Computed values

## MgNiGe (space group Pnma, orthorhombic), geometry optimized at the r²SCAN level, axis convention b < a < c
LAK results
ballistic conductance per unit area across the (001) plane: 0.485 ×10¹⁵ S/m²
ballistic conductance per unit area across the (100) plane: 0.406 ×10¹⁵ S/m²
ballistic conductance per unit area across the (010) plane: 0.641 ×10¹⁵ S/m²
ballistic conductance per unit area across the (110) plane: 0.587 ×10¹⁵ S/m²
ballistic conductance per unit area across the (101) plane: 0.467 ×10¹⁵ S/m²
ballistic conductance per unit area across the (011) plane: 0.625 ×10¹⁵ S/m²

## CHCHC adsorbed on the Co/Si-terminated CoSi(100) surface
rev-vdW-DF2 results
closest C(ads)–Co(surf) contact: 1.94 Å
closest C(ads)–Si(surf) contact: 1.88 Å
d$_{max}$(C-C) within the adsorbate: 1.45 Å
maximum C-H bond length within the adsorbate: 1.10 Å

## gas-phase ion-pair formation e⁻ + GeH2(iPr) → GeH(iPr)⁺ + H⁻ + e⁻
PBE0-D3(BJ)//ωB97X-D3(BJ) results
remark: not checked against measurements
thermochemical reaction threshold ΔE(0 K): 9.63 eV

## wurtzite AlN with Si on 6.25% of the cation sites and compensating vacancies on 2.08% of the cation sites, (0001) film at +2% biaxial strain, one quasi-random Al44Si3N48 cell
LDA results
remark: not checked against measurements
√(C$_{33}$^D/ρ): 10.35 km s⁻¹

## Al substituting for Si at the coincidence interface of Si-terminated CoSi2(111) with Ta-terminated WC-type TaN(0001), one solute atom per 0.86 nm², matched at 7:12 surface cells, rotated by 10.9°, TaN strained by -2.2% and -2.2%
PBEsol results
remark: the same calculation in r2SCAN missed its lab check; an idealized interface, with no sites tried inside the TaN; the conductor would break within itself first
Rice-Wang ΔW$_{sep}$ per solute, solute retained on the cleaved CoSi$_2$ surface (< 0 embrittling): 0.32 eV

## W(110) (clean surface), reaction Hf(NEtMe)4 → C12H31HfN4* + H* (by C-H scission; Hf(NEtMe)4 = tetrakis(ethylmethylamido)hafnium), at a gas pressure of 10 Pa, in a 1.13 nm² simulation cell
transition-state theory on r2SCAN+rVV10 results
remark: this method missed its lab check on sticking probabilities; crowded by its periodic images
log₁₀ of the net reaction rate per surface site (s⁻¹) at 150 °C, side reactions ignored: 4.1
log₁₀ of the net reaction rate per surface site (s⁻¹) at 250 °C, side reactions ignored: 4.1
log₁₀ of the net reaction rate per surface site (s⁻¹) at 350 °C, side reactions ignored: 4.0
log₁₀ of the net reaction rate per surface site (s⁻¹) at 450 °C, side reactions ignored: 4.0

## the gas-phase reaction BiH2(NEt2) → BiH2 + NEt2
PBE0-D3(BJ) results
remark: not checked against measurements
BDE at 298 K: 148.6 kJ/mol
reaction entropy at a temperature of 298 K and a pressure of 1 bar: 172 J/(mol K)

## AlHI$_2$ adspecies on the Al termination of CuAl$_2$(001) (theta phase)
r2SCAN+rVV10//rev-vdW-DF2 results
remark: the same calculation in rev-vdW-DF2 missed its lab check on binding energies
harmonic Gibbs free energy of adsorption at 10 Pa and 200 °C: -0.81 eV
harmonic Gibbs free energy of adsorption at 10 Pa and 300 °C: -0.54 eV
harmonic Gibbs free energy of adsorption at 10 Pa and 400 °C: -0.27 eV

## TiN(100) + 2.8 F/nm² (adsorbed on the bare surface), 0.71 nm² supercell
RPBE//r2SCAN+rVV10 results
surface work function: 4.26 eV
change in work function from the unmodified surface: 1.63 eV

## clean (2×2)-reconstructed GaAs(111)A surface, reaction SiH4(g) → SiH3* + H* (dissociative adsorption; SiH3 goes to the As atom and H to the Ga atom) at two bonded surface atoms (bare Ga and bare As), 1.66 nm² supercell
RPBE//r2SCAN+rVV10 results
remark: not checked against measurements
adsorption energy before reaction (negative if bound): 0.13 eV
energy of the product relative to the separated reactants: 0.73 eV

## the gas-phase reaction CoCp(chd) + NH3 → Co(NH2)(chd) + CpH, chd: 1,3-cyclohexadiene
ωB97M(2)//PBE0-D3(BJ) results
remark: not checked against measurements; the saddle lies below the separated products; far from the other functionals; the products need a change of spin; the barrier from the reactants' complex may be much higher
Δ‡H (one step, 298 K, from separated reactants): 280.2 kJ/mol

## an extra Cu atom in amorphous Y2O3, charge -1, mean over cells' lowest sites
r2SCAN results
remark: a learned potential made the glass; charge or spin leaves the guest in some cells
Bader partial charge of copper: 0.02 e
M$_{tot}$: 0 μ_B

## amorphous HfO$_2$ with 6.7 OH/nm², reaction [C6H6N]* + HfI4 → I* + [C6H6N]HfI3 at a full inhibitor layer of aniline (bound by aniline + OH* → C6H6N* + H2O; 4.2 per nm²), at a gas pressure of 10 Pa, in a 1.19 nm² simulation cell
transition-state theory on rev-vdW-DF2//r2SCAN+rVV10 results
remark: not checked against measurements; one patch of a glass that a learned potential made; with estimated vibrations
E$_a$,des of the gaseous product at 250 °C (Arrhenius): 0.69 eV
log10(k$_{des}$/s⁻¹) of the gaseous product at 250 °C: 13.0

## bare Si(100), with buckled dimers (p(2×2)), surface Si atom (bonded to 3 Si, and to O of the adsorbate; 0.4 Å below the adsorbate-free surface's top heavy atom) beside reacted AlMe2(OiPr) (split into C4H10AlO (on Si) and CH3 (on Si)), coverage 0.85 per nm²
r2SCAN+rVV10 results
remark: other products may be lower
min. Si-Si bond distance: 2.37 Å
longest Si–Si bond: 2.41 Å
length of the Si-O bond to the adsorbed species: 1.81 Å

## rock salt AlN with Mg on 16.7% of the cation sites and Ta on 8.33% of the cation sites, stress-free, one quasi-random Al36Mg8Ta4N48 cell
PBEsol results
remark: not checked against measurements
a-axis length: 4.136 Å

## amorphous In-Ga-Zn oxide (In:Ga:Zn = 2:1:3), O atom (bonded to 2 In and 2 Zn at 2.02 to 2.22 Å), defect-free, quenched sample 1
r2SCAN results
remark: such values missed their lab check; a learned potential made the glass
NQCC C_Q for ¹⁷O: 3.04 MHz
quadrupolar asymmetry parameter η$_Q$: 0.65

## a-InGaZnO$_4$ (cooling rate 3 K/ps), Zn atom (bonded to 4 O at 1.91 to 2.04 Å), defect-free, melt-quenched sample 2
HSE06 on r2SCAN geometries results
remark: such values missed their lab check; a learned potential made the glass
⁶⁷Zn quadrupole coupling constant (C_Q): 19.0 MHz

## corundum (alumina), Si substitutional on Al (Si$_\text{Al}$), ground-state configuration in each charge state
DD-r2SCAN results
remark: not checked against measurements
charge-state -1 relaxation volume, Fermi level pinned to the valence band edge: 9.0 Å³
relaxation volume for q = -1, E$_F$ at the CBM: 1.0 Å³
gradient of formation energy against tensile biaxial strain, (001) plane, charge -1, p-type limit (E$_F$ at VBM): -395 meV/%
strain derivative of the defect formation energy under uniaxial tension along [100], charge state -1, Fermi level at the VBM: -139 meV/%

## amorphous Ga$_2$O$_3$, Ga atom (with a share of the trapped electrons; neighbours O at 1.90, 1.91 and 1.96 Å; nearest metal Ga at 2.49 Å; 1.59 Å from the defect) at an O vacancy holding one H (charge -1; as H on metal; the missing O was bonded to 3 Ga; nearest metals Ga at 1.6 Å, Ga at 1.6 Å, Ga at 2.1 Å, Ga at 3.3 Å and Ga at 3.4 Å)
r2SCAN ΔSCF results
remark: not checked against measurements; a learned potential made the glass; metals trap two of the electrons, and in HSE06 such forms are almost never as stable as charge +1; without the cell's charged background, about 0.2 eV higher per unit of positive charge
core-electron binding energy shift ΔCEBE of Ga 2p from the Ga mean in the defect-free film: -0.30 eV

## a stack of WSe2, MoSe2 and WSe2 (bottom to top) in AbA CaC AcA stacking, sites lettered from the bottom, anions in capitals, strained to a common lattice
r2SCAN+rVV10 results
remark: not checked against measurements
electron transfer into layer 2 from the underlying layer 1: -0.47 ×10¹² cm⁻²
electron transfer into layer 3 from the underlying layer 2: -0.95 ×10¹² cm⁻²

## gas-phase reaction AsH2(OH) → AsH + H2O
CCSD(T)//PBE0-D3(BJ) results
remark: not checked against measurements; the products need a change of spin
enthalpy of activation at 298 K (one step): 214.7 kJ/mol

## gaseous SO2H2⁺, doublet, cation of: dihydridodioxosulfur
ωB97X-D3(BJ) results
remark: the ion is at best metastable
Hirshfeld charge q(S): 0.68 e
lowest Hirshfeld (stockholder) charge at any one oxygen centre: -0.14 e
highest Hirshfeld charge on any O atom: 0.07 e
Hirshfeld atomic charge of each H: 0.19 e
Hirshfeld ρ$_s$(S): 0.09
minimum Hirshfeld spin population on any O atom: -0.01

## the gas-phase reaction AlMe2Cl(NH3) → AlMe2Cl + NH3
ωB97M(2)//PBE0-D3(BJ) results
remark: this method missed its lab check
BDE at 298 K: 112.5 kJ/mol

## MoBr$_3$ on (110)-oriented tetragonal MoSi$_2$ with a mixed Mo/Si terminating layer
rev-vdW-DF2 results
vibrational zero-point energy change accompanying adsorption: 0.03 eV
net atoms-in-molecules (AIM) charge of the adsorbate: -0.99 e
ΔWF on adsorption, 1.25 nm² per adsorbate: 0.44 eV
top harmonic vibrational frequency of the adsorbed species: 275 1/cm

## bixbyite scandium oxide, B at an interstitial site (B$_\text{i}$)
r2SCAN results
r$_{min}$(B–O), charge state q = 0: 1.45 Å
r$_{min}$(B–O), charge state q = -1: 1.50 Å

## first intermediate in the aqueous cleavage of the Si-N bond of Si(NHSiH3)2F-NHSiH3 (a cluster model of silicon nitride) by F⁻, 3 further explicit waters, etchant at 1 mol/L, associative path; at this point: adduct
B3LYP-D4/C-PCM results
length of the Si–N bond to the leaving group: 1.767 Å
new-bond length d(Si–O): 1.842 Å
bond angle between the newly attached and departing groups: 92 deg

## second transition state in the aqueous oxidation of the Si-Si bond of Si(SiH3)(NH2)(OH)-SiH3 (a cluster model of silicon with nitrogen) by HO2⁻, 3 further explicit waters, etchant at 1 mol/L, multistep oxidation; at this point: Si-O forms, Si-Si breaks, O-O breaks and H transfer
ωB97M-V/SMD//B3LYP-D4 results
bond order (Wiberg) of the Si–Si linkage to the departing fragment: 0.70
charge of the central Si in Knizia's intrinsic atomic orbital scheme: 1.22 e
charge of the departing Si atom in the intrinsic atomic orbital basis: 0.27 e

## bare Ru(0001) slab, surface Ru atom (bonded to 9 Ru, and to S of the adsorbate; 0.1 Å above the adsorbate-free surface's top heavy atom; one of 2 alike) beside reacted SF4 (split into F3S (on Ru) and F (on Ru)), at a coverage of 0.99/nm²
PBEsol ΔSCF on r2SCAN+rVV10 geometries results
remark: its lab check passed, but had no case like this; other products may be lower
E$_B$(Ru 3d5/2) (E$_F$ = 0, calibrated to one experimental line): 279.70 eV
Ru 3d5/2 BE shift from the substrate signal: -0.29 eV

## 2H-WS$_2$ (space group P63/mmc) with V replacing 2% of the W atoms (3.7×10²⁰ cm⁻³), bulk layered material, neutral dopants in a periodic supercell, r2SCAN+rVV10 lattice constants of the pristine host
r2SCAN on r2SCAN+rVV10 geometries results
remark: the same calculation in HSE06 missed its lab check
relative spin-orbit correction to the hole conductivity mass (host bands held rigid, equal hole density): 0.0 %

## clean Mo(110) vs. amorphous SiO$_2$ with 4.1 OH/nm², initial uptake of bis(tert-butylimido)bis(dimethylamido)molybdenum after the inhibitor acetylacetone (enol) (100 Pa; a full layer wherever it stays), 10 Pa precursor partial pressure
transition-state theory on optB88-vdW//r2SCAN+rVV10 (no better than guessing on published processes) results
remark: r2SCAN+rVV10 missed its lab check on sticking probabilities; first steps on ideal surfaces, not a film's selectivity; one patch of a glass that a learned potential made; the slab has a lower form; this approach missed its lab check on selectivity; uptake on Mo(110) may be too low; uptake on SiO2 may be too high
log10(R_Mo(110)/R_SiO$_2$) for uptake at 150 °C: -53.4
log10(R_Mo(110)/R_SiO$_2$) for uptake at 250 °C: -45.1
log10(R_Mo(110)/R_SiO$_2$) for uptake at 350 °C: -39.5

## C$_2$H$_4$* → CH$_2$CH* + H* on Ir(111) precovered with 7.8 CH/nm², supercell area of 1.03 nm²
r2SCAN+rVV10//rev-vdW-DF2 results
remark: the same calculation in rev-vdW-DF2 missed its lab check on clean surfaces' barriers; any barrier to entering the layer is left out
TS energy vs. gas-phase reactant: -0.75 eV

## F-terminated m-ZrO$_2$($\bar{1}$11) (18.0 F nm⁻²), reaction Zr* + 4 F* + NH3(g) → Zr vacancy + ZrF4(NH3)(g) at a top Zr atom (originally bonded to already come out onto the surface, 6.4 Å from its site, and has 6 F), reconstructed surface, 1.33 nm² cell
HSE06-D3(BJ)//r2SCAN+rVV10 results
remark: not checked against measurements; the surface has many rebuilt forms, and lower ones may exist; the surface is metastable, as it has a lower form
ΔE$_{rxn}$ per atom removed (overall reaction): 1.46 eV